crystal, symmetry, system, method, remark, result
Ir, -, Cr_{Ir}, PBEsol, this method missed its lab check, "principal value of the isotropic elastic dipole tensor, P (positive = expansive) -6.2 eV"
Co, Fm-3m, W_{Co}, PBEsol, the same calculation in RPBE missed its lab check, "principal value of the isotropic elastic dipole tensor, P (positive = expansive) 4.4 eV"
Rh, -, Y_{Rh}, RPBE, the same calculation in PBEsol missed its lab check, "principal value of the isotropic elastic dipole tensor, P (positive = expansive) 15.2 eV"
Ta, Im-3m, Nb on Ta's site, r2SCAN, the same calculation in PBEsol missed its lab check, "principal value of the isotropic elastic dipole tensor, P (positive = expansive) -0.1 eV"
zinc-blende SiGe, F-43m, "Ta on Si's site, an ordered alloy, in its lowest form at each charge", r2SCAN, not checked against measurements, "diagonal component of the isotropic elastic dipole tensor, P11 = P22 = P33 (charge state -1, EF at VBM, positive for lattice expansion) 5.7 eV"
cubic BAs, F-43m, "Vac_{B}, lowest formation energy configuration for each q", r2SCAN, the spin is unsure; not checked against measurements, "principal value of the isotropic elastic dipole tensor, P, for q = 0 (positive = expansive) -0.4 eV"
Si, -, "Tc_{i}, lowest formation energy configuration for each q", DD-r²SCAN, -, "diagonal component of the isotropic elastic dipole tensor, P11 = P22 = P33 (charge state +1, EF at VBM, positive for lattice expansion) 1.3 eV"
Pt, -, Ti_{Pt}, PBEsol, this method missed its lab check, "principal value of the isotropic elastic dipole tensor, P (positive = expansive) -1.5 eV"
B2 RuAl, -, Be_{Ru}, RPBE, not checked against measurements, "principal value of the isotropic elastic dipole tensor, P (positive = expansive) -2.0 eV"
Ge, -, "Na_{i}, in the energetically most favorable arrangement on its migration route", PBEsol, the same calculation in r2SCAN missed its lab check, "diagonal component of the isotropic elastic dipole tensor, P11 = P22 = P33 (charge state +1, EF at VBM, positive for lattice expansion) 7.6 eV"
Mo, -, Be_{Mo}, RPBE, the same calculation in PBEsol missed its lab check, "principal value of the isotropic elastic dipole tensor, P (positive = expansive) -7.9 eV"
fluorite-type NiSi2, -, Al_{Ni}, RPBE, not checked against measurements, "principal value of the isotropic elastic dipole tensor, P (positive = expansive) 11.3 eV"
Ag, Fm-3m, Rh on Ag's site, PBEsol, this method missed its lab check, "principal value of the isotropic elastic dipole tensor, P (positive = expansive) -2.8 eV"
Au, -, "N_{i}, in the energetically most favorable arrangement on its migration route", PBEsol, this method missed its lab check, "principal value of the isotropic elastic dipole tensor, P (positive = expansive) 13.9 eV"
L12 Al3Sc, -, Ge_{Sc}, PBEsol, not checked against measurements, "principal value of the isotropic elastic dipole tensor, P (positive = expansive) 1.5 eV"
Al, Fm-3m, Hf on Al's site, RPBE, the same calculation in PBEsol missed its lab check, "principal value of the isotropic elastic dipole tensor, P (positive = expansive) 3.2 eV"
TiN, -, C_{N}, PBEsol, not checked against measurements, "principal value of the isotropic elastic dipole tensor, P (positive = expansive) 2.2 eV"
Cu, -, Ta_{Cu}, RPBE, the same calculation in PBEsol missed its lab check, "principal value of the isotropic elastic dipole tensor, P (positive = expansive) 5.8 eV"
W, -, Pd_{W}, PBEsol, this method missed its lab check, "principal value of the isotropic elastic dipole tensor, P (positive = expansive) -1.3 eV"
GaAs, -, "Sn_{Ga}, lowest formation energy configuration for each q", r2SCAN, -, "diagonal component of the isotropic elastic dipole tensor, P11 = P22 = P33 (charge state +1, EF at VBM, positive for lattice expansion) 5.8 eV"
B2 NiAl, -, Cd_{Al}, r2SCAN, not checked against measurements, "principal value of the isotropic elastic dipole tensor, P (positive = expansive) 6.9 eV"
CaF2-type CoSi2, -, Rh_{Co}, r2SCAN, not checked against measurements, "principal value of the isotropic elastic dipole tensor, P (positive = expansive) 8.5 eV"
MgO, -, "Zr_{Mg}, lowest formation energy configuration for each q", r2SCAN, not checked against measurements, "diagonal component of the isotropic elastic dipole tensor, P11 = P22 = P33 (charge state +2, EF at VBM, positive for lattice expansion) 11.2 eV"
carbon, Fd3̄m, "Mn on a lattice site, ground-state configuration in each charge state", HSE06, -, "diagonal component of the isotropic elastic dipole tensor, P11 = P22 = P33 (charge state -1, EF at VBM, positive for lattice expansion) 26.3 eV"
rocksalt TiC, -, Ag_{Ti}, r2SCAN, not checked against measurements, "principal value of the isotropic elastic dipole tensor, P (positive = expansive) 5.4 eV"
bcc Fe, -, Ru_{Fe}, PBEsol, the same calculation in RPBE missed its lab check, "principal value of the isotropic elastic dipole tensor, P (positive = expansive) 6.4 eV"
rocksalt ZrN, -, substitutional vanadium impurity at the Zr site, RPBE, not checked against measurements, "principal value of the isotropic elastic dipole tensor, P (positive = expansive) -6.8 eV"
AlAs, -, "As_{Al}, lowest formation energy configuration for each q", r2SCAN, not checked against measurements, "diagonal component of the isotropic elastic dipole tensor, P11 = P22 = P33 (charge state +2, EF at VBM, positive for lattice expansion) 1.4 eV"
BN, F-43m, "Si_{B}, lowest formation energy configuration for each q", DD-r²SCAN, not checked against measurements, "diagonal component of the isotropic elastic dipole tensor, P11 = P22 = P33 (charge state +1, EF at VBM, positive for lattice expansion) 17.2 eV"
zinc-blende GaSb, F-43m, "interstitial H next to interstitial H, in its lowest form at each charge", HSE06, not checked against measurements, "principal value of the isotropic elastic dipole tensor, P, for q = 0 (positive = expansive) 2.2 eV"
Ni, Fm-3m, Ru on Ni's site, RPBE, this method missed its lab check, "principal value of the isotropic elastic dipole tensor, P (positive = expansive) 4.2 eV"
zinc-blende ZnS, F-43m, "Na on Zn's site, in its lowest form at each charge", r2SCAN, not checked against measurements, "diagonal component of the isotropic elastic dipole tensor, P11 = P22 = P33 (charge state -1, EF at VBM, positive for lattice expansion) 5.5 eV"